DFT results

1. PuCl3 (space group No. 194): PBEsol lowest optical phonon at the zone centre (negative if imaginary) 36.34 cm⁻¹
2. Ni3IrPt4 (space group No. 139): SevenNet-l3i5 (machine-learned potential) volume 13.9 Å³ per atom